* OH-terminated α-cristobalite SiO₂(101) with 4.9 single Si-OH groups per nm², band of the C-C stretch of CH3 bonded to C (mixed with the antisymmetric N-C stretch of CH2 bonded to C and N; the highest in wavenumber of 3 such; one mode per cell) at the reacting site after the step O-H* + SiMe3(NEt2) → O-SiMe2(NEt2)* + CH4, 1.6 nm² cell: r²SCAN+rVV10 (remark: the product may have lower forms) mean bond length ⟨r⟩ of the stretching bonds 1.522 angstrom, Cartesian IFC between the bonded atoms in the bond direction 18.3 eV/Å², contribution of the assigned motion to the band 44 %